Calculated properties

Crystal  System  Functional  Total hydrogen spin population [electrons]  Total nitrogen spin population [electrons]  Total silicon spin population [electrons]  Total titanium spin population [electrons]
beta-Si3N4  Ti(Si)-H(i) complex, -2 charge state, S = 1/2, symmetry close to Cs  hybrid DFT (HSE06)  0.01  0.10  0.05  0.84